r2SCAN+U run on Na2CoGeO4 [Pc] finished: elastic stiffness C11 = 104 GPa, elastic stiffness C12 = 42.6 GPa, elastic stiffness C13 = 66.4 GPa, elastic stiffness C22 = 109 GPa, elastic stiffness C23 = 80.4 GPa, elastic stiffness C33 = 121 GPa